First-principles data

The (100) surface of BaTa2O6 [Pbam] (12.2 Å film) was studied in PBEsol, where its E_vac − E_VBM equals 5.87 eV.
A (1 0 0)-oriented surface of Ga5P4Sb [I-4m2, no. 119] (7.9 Å film) was studied in PBEsol, where its E_vac − E_VBM equals 4.64 eV.